{"compound": "Si(100)-(2×1), with one H on each dimer atom", "system": "reaction RuCpEt(CO)2 → Ru(C5H5)Et(CO)* + CO (RuCpEt(CO)2 = dicarbonyl(cyclopentadienyl)(ethyl)ruthenium), 1.18 nm² cell, gas at 10 Pa", "method": "transition-state theory on ωB97M-V//r2SCAN+rVV10", "remark": "r2SCAN+rVV10 missed its lab check on sticking probabilities; a lower path may exist; with estimated vibrations", "log10(r_net / s⁻¹) per site at 150 °C, competing reactions neglected": -23.4, "log10(r_net / s⁻¹) per site at 250 °C, competing reactions neglected": -19.0, "log10(r_net / s⁻¹) per site at 350 °C, competing reactions neglected": -16.0, "log10(r_net / s⁻¹) per site at 450 °C, competing reactions neglected": -13.8}
{"compound": "gas-phase reaction SnCl3(NEtMe) → SnHCl3 + MeN=CHMe", "method": "CCSD(T)//PBE0-D3(BJ)", "remark": "not checked against measurements", "ΔH^‡(298 K), single step [kJ mol⁻¹]": 225.3}
{"compound": "low-density amorphous InGaZnO4 (5.53 g/cm³)", "system": "O atom (bonded to 1 In, 1 Ga and 1 Zn; 3.66 Å from the defect) at an O vacancy (charge 0; the missing O was bonded to 1 Ga and 2 Zn; nearest metals Ga at 1.4 Å, Zn at 1.8 Å, Ga at 2.9 Å, Zn at 3.1 Å and Ga at 3.8 Å)", "method": "LAK on r2SCAN geometries", "remark": "such values missed their lab check; a learned potential made the glass", "¹⁷O C_Q [MHz]": 3.72}
{"compound": "amorphous In-Ga-Zn oxide (In:Ga:Zn = 2:2:1)", "system": "O atom (bonded to 2 In and 1 Zn; 3.38 Å from the defect) at interstitial H (charge -1; as H on metal; nearest metals Ga at 1.6 Å, In at 2.5 Å, Zn at 3.3 Å, Zn at 3.3 Å and In at 3.3 Å)", "method": "r²SCAN", "remark": "such values missed their lab check; a learned potential made the glass; usually not the lowest form at this charge", "¹⁷O C_Q [MHz]": 4.73, "electric-field-gradient (EFG) asymmetry η": 0.75}
{"compound": "third intermediate in the aqueous cleavage of the Si-N bond of Si(OH)2-NH in the ring Si(OH)2NH(SiH2NH)2 (a cluster model of silicon nitride) by H3PO4", "system": "3 further explicit waters, etchant at 1 mol/L, associative path; at this point: adduct", "method": "ωB97M-V/SMD//B3LYP-D4", "Wiberg bond order (WBO) of the silicon–nitrogen bond to the leaving group": 0.39, "IAO atomic charge at the Si centre [e]": 1.83, "leaving N atom charge (IAO) [e]": -0.95}
{"compound": "MoCl5/Mo(111)", "method": "detailed balance with unit sticking on rev-vdW-DF2", "remark": "this method missed its lab check on binding energies; some starts fell apart, so it may be short-lived", "desorption rate constant at 200 °C, log10(k/s⁻¹)": -54.8, "desorption rate constant at 300 °C, log10(k/s⁻¹)": -42.1, "desorption rate constant at 400 °C, log10(k/s⁻¹)": -33.2}
{"compound": "reaction Ti(cyclo[CCHCHCHCH])* → Ti* + cyclo[CCHCHCHCH]* on Si-terminated C49-TiSi2(021) (axes a < c < b)", "method": "r2SCAN+rVV10//rev-vdW-DF2", "remark": "the same calculation in rev-vdW-DF2 missed its lab check", "activation barrier relative to the adsorbed reactant [eV]": 2.40}
{"compound": "gas-phase dissociative electron attachment e⁻ + Al(NMe2) → Al + NMe2⁻", "method": "r2SCAN-D4//ωB97X-D3(BJ)", "remark": "not checked against measurements", "thermochemical reaction threshold ΔE(0 K) [eV]": 3.13}
{"compound": "the gas-phase ion-pair formation e⁻ + Bi(NH2) → Bi⁺ + NH2⁻ + e⁻", "method": "ωB97M-V//ωB97X-D3(BJ)", "remark": "not checked against measurements; an atom's spin-orbit lowering may be too small", "thermochemical reaction threshold ΔE(0 K) [eV]": 8.62}
{"compound": "4H-silicon carbide", "system": "silicon–carbon divacancy (V(Si)–V(C)), on the quasi-cubic site of C and the quasi-cubic site of Si, net spin 1 μB at charge -1 and 0 μB at charge -2, in a metastable form at charge -2", "method": "HISS", "mass-weighted atomic displacement between the relaxed -1 and -2 charge states [amu^½ Å]": 0.81, "maximum ionic displacement between the -1 and -2 charge states [Å]": 0.08}
{"compound": "Si0.5Ge0.5(100)-(2×1), with one H on each dimer atom", "system": "Si atom (in C3H9Si; bonded to 3 C, and to Si of the surface) of the adsorbed product of the step Si-H* + SiMe3(NMe2) → Si-SiMe3* + HNMe2, coverage 0.82 per nm²", "method": "PBEsol ΔSCF on r2SCAN+rVV10 geometries", "remark": "not checked against measurements; one random arrangement of the alloy; the product may have lower forms", "binding-energy shift ΔEB of the Si 2p3/2 level from that of Si bound to N and 3 C in gaseous (CH3)3SiN(CH3)2 [eV]": -1.36}
{"compound": "hydroxylated (0001) surface of α-Al2O3 at a bridging OH coverage of 15.3 nm⁻²", "system": "loss peak (mostly the O-H stretch of OH bonded to two Al; the higher in wavenumber of 2 such) in the infrared difference spectrum (after less before, reacting groups only, field normal to the surface, 20 cm-1 line width) of the step O-H* + MoOCl4 → O-MoOCl3* + HCl, 1.4 nm² cell", "method": "r2SCAN+rVV10", "remark": "not checked against measurements; the product may have lower forms", "infrared (IR) absorption intensity lost per simulation cell, as for one line of the same height [km/mol]": 25}
{"compound": "Ti adatom on the Al-terminated (001) surface of tetragonal Al3Ti (Strukturbericht D0_22)", "system": "ideal cut, lowest-energy termination", "method": "RPBE", "remark": "the same calculation in r2SCAN missed its lab check on pure metals' adatoms; its lowest form is Ti on Al's site plus Al adatom; uses lower magnetic states in which it wasn't relaxed", "barrier height for migration [eV]": 1.60, "Arrhenius activation energy for diffusion (formation + migration), stoichiometric material at 300 °C [eV]": 3.14, "migration barrier counted from the lowest metastable state on its path [eV]": 0.91}
{"compound": "α-quartz SiO2(0001) with 9.7 geminal silanols per nm²", "system": "ordered monolayer of the aminosilane C8H21NSi (O-H* + R-SiMe2(NMe2) → O-SiMe2R* + HNMe2, R = butyl), 3.25 molecules per nm², 2 per cell", "method": "r2SCAN+rVV10 on rev-vdW-DF2 geometries", "remark": "not checked against measurements", "energy of reaction per attached molecule starting from the unfunctionalised substrate and the gas (negative if downhill) [eV]": -0.58}
{"compound": "the gas-phase dissociation CHF2 → CHF + F", "method": "B2GP-PLYP-D3(BJ)//ωB97X-D3(BJ)", "remark": "not checked against measurements", "dissociation energy at 0 K [eV]": 4.90}
{"compound": "a-InGaZnO (In:Ga:Zn = 1:3:2)", "system": "O atom (neighbours Ga at 1.82 Å (which has 4 O), Ga at 1.83 Å (4 O), Zn at 1.97 Å (4 O)), defect-free, quenched sample 5", "method": "LAK ΔSCF on r2SCAN geometries", "remark": "not checked against measurements; a learned potential made the glass", "O 1s XPS binding energy shift vs. the mean over O atoms in the defect-free film [eV]": 0.36}
{"compound": "the gas-phase dissociative ionization e⁻ + WCl5(OH) → WCl4(OH)⁺ + Cl + 2 e⁻", "method": "B2GP-PLYP-D3(BJ)//ωB97X-D3(BJ)", "remark": "not checked against measurements", "thermochemical reaction threshold ΔE(0 K) [eV]": 10.45}
{"compound": "gaseous ClF4", "system": "name: chlorine tetrafluoride", "method": "ωB97M-V without VV10//ωB97X-D3(BJ)", "electric dipole moment [D]": 0.71}
{"compound": "cubic boron nitride", "system": "B self-interstitial (B(i)), charge +2, spin 1/2, about C3v symmetry, nucleus: B with 4 N at 1.53 to 1.60 Å, 2.33 Å from the atom with the most spin, mean of 3 alike", "method": "DD-PBE0 on HSE06 geometries", "remark": "this charge is never the stable one", "a_iso(¹¹B) [MHz]": 22.0, "b(¹¹B) (A∥ = a + 2b) [MHz]": 2.53, "nuclear quadrupole coupling constant of ¹¹B [MHz]": 0.99, "net unpaired spin inside the atomic Voronoi polyhedron [electrons]": 0.023}
{"compound": "amorphous HfO2 film surface with an areal OH density of 6.7/nm²", "system": "methoxo(methyl)bis(methylcyclopentadienyl)hafnium adsorbed on a full inhibitor layer of trimethoxy(propyl)silane (bound by Si(nPr)(OMe)3 + H* → SiC5H13O2* + CH4O; 2.5 per nm²), 1.19 nm² cell", "method": "optB88-vdW//r2SCAN+rVV10", "remark": "not checked against measurements; one patch of a glass that a learned potential made", "molecular adsorption energy (negative if bound) [eV]": -1.10}
{"compound": "the reaction SiCl3N(CH3)2* → N(CH3)2* + SiCl3* on Si-terminated hexagonal MoSi2(10-11)", "method": "harmonic transition-state theory on rev-vdW-DF2", "remark": "this method missed its lab check on barriers", "200 °C forward rate constant, log10(k/s⁻¹)": 0.2, "300 °C forward rate constant, log10(k/s⁻¹)": 2.1, "400 °C forward rate constant, log10(k/s⁻¹)": 3.4, "log10(k_rev/s⁻¹) at 300 °C, per site at unit coverages": -1.7, "log10 of the probability of reaction per surface impingement from the gas at 300 °C": -10.0}
{"compound": "cubic boron arsenide", "space_group": "F-43m", "system": "As-site Cl (Cl(As))", "method": "HSE06", "ZPL energy for electron capture by the +1 charge state [eV]": 1.05, "relaxation energy for electron capture in charge state +1 [eV]": 0.11, "mean phonon energy of the q → q − 1 electron-capture transition with q = +1 [meV]": 51, "lower bound on the HR factor for electron capture at charge +1": 2.1, "classical barrier height Eb for radiationless electron capture at defect charge +1 [eV]": 2.10, "PL peak position for radiative electron capture by the +1 charge state [eV]": 0.95}
{"compound": "α-germanium", "system": "vanadium at an interstitial site, net spin 3 μB at charge +2 and 4 μB at charge +1", "method": "DD-r2SCAN", "(+1/+2) level relative to the valence band maximum [eV]": 0.29, "(+1/+2) level's depth below the conduction band minimum [eV]": 0.41}
{"compound": "gas-phase reaction BF3 → BF2 + F", "method": "ωB97M-V//PBE0-D3(BJ)", "remark": "not checked against measurements", "bond dissociation energy at 298 K (as an enthalpy) [kJ mol⁻¹]": 712.7, "reaction free energy at 298 K and 1 bar [kJ mol⁻¹]": 668, "reaction free energy at 500 K and 1 bar [kJ mol⁻¹]": 637, "reaction free energy at 700 K and 1 bar [kJ mol⁻¹]": 606}
{"compound": "O-deficient site (V_O) with 2 H added, close to the a-HfO2/a-InGa3Zn2O8 interface", "system": "2.0 Å into the amorphous HfO2 from interface 1", "method": "HSE06", "remark": "one site in one model; includes a wider rearrangement of the stack; a lower structure may be missing; the passivant doesn't stay bonded at the defect; not checked against measurements", "passivation energy gain relative to 2 free H atoms (positive = bound), for the Fermi level at EV in a-InGa3Zn2O8 [eV]": 11.24, "energy required to remove 2 H as free atoms, with EF at the mid-gap of amorphous InGa3Zn2O8 [eV]": 8.38, "Eb relative to 2 free H atoms (positive if bound), EF at the CBM of a-InGa3Zn2O8 [eV]": 5.52}
{"compound": "gaseous BMe(PH3)", "system": "name: methyl(phosphine)boron", "method": "ωB97M-V//ωB97X-D3(BJ)", "contribution of boron 2p atomic orbitals to the molecular orbital holding the excess electron in the relaxed anion [%]": 43, "contribution of boron 2s atomic orbitals to the molecular orbital holding the excess electron in the relaxed anion [%]": 21, "contribution of hydrogen 1s atomic orbitals to the molecular orbital holding the excess electron in the relaxed anion [%]": 16, "portion of the geometry-optimised anion's extra-electron orbital falling outside the shells occupied in the free atoms [%]": 14, "root-mean-square orbital radius r_rms of the excess electron (relaxed anion) [Å]": 2.2}
{"compound": "gas-phase reaction SeH2 + H2O → SeH(OH) + H2", "method": "PBE0-D3(BJ)", "remark": "not checked against measurements", "reaction enthalpy at 298 K [kJ mol⁻¹]": 131.9, "entropy of reaction, ΔS_rxn (T = 298 K, P = 1 bar) [J/(mol K)]": -14}
{"compound": "single rhodium adatom on suspended monolayer TiS2 (1T polytype) without defects", "method": "rev-vdW-DF2 on r2SCAN+rVV10 geometries", "remark": "the same calculation in r2SCAN+rVV10 missed its lab check", "binding energy at the most stable site, relative to the free atom (positive = bound) [eV]": 5.13, "ETS (through-sheet penetration, free atom = 0) [eV]": -3.46}
{"compound": "gaseous SiH3(CH2SiMe3)", "system": "name: (trimethylsilylmethyl)silane", "method": "ωB97M-V without VV10//ωB97X-D3(BJ)", "electric dipole moment [D]": 1.01}
{"compound": "amorphous TiO2 with 4.1 OH per nm²", "system": "reaction [C2H5O]* + MoO2Cl2 → Cl* + [C2H5O]MoO2Cl at a full inhibitor layer of ethanol (bound by EtOH + OH* → C2H5O* + H2O; 4.1 per nm²), less one molecule per cell,, 1.46 nm² cell", "method": "r2SCAN+rVV10", "remark": "not checked against measurements; one patch of a glass that a learned potential made", "ΔEr for non-interacting reactants going to non-interacting products [eV]": 0.02}
{"compound": "β-Si3N4(0001) surface with 6.0 OH/nm² and 6.0 NH/nm²", "system": "ordered monolayer of the silanetriol C11H26O4Si (O-H* + R-Si(OH)3 → O-Si(OH)2R* + H2O, R = 11-hydroxyundecyl), 4 molecules per nm², 2 per cell", "method": "rev-vdW-DF2", "remark": "this kind of calculation missed its lab check; such tilts were far too large; the silanes aren't cross-linked", "avg. tail tilt vs. surface normal [°]": 3}
{"compound": "hexagonal ruthenium", "space_group": "P63/mmc", "system": "Pb substituting for Ru at the I1 intrinsic stacking fault on (0001)", "method": "PBEsol on r2SCAN geometries", "remark": "not checked against measurements; the reference site may not be converged", "segregation energy at the site closest to the fault plane (negative = bound) [eV]": -0.662}